DFT results

MgHgZnS3 (Pmm2) by PBEsol (remark: doubtful) -> static relative permittivity 11.6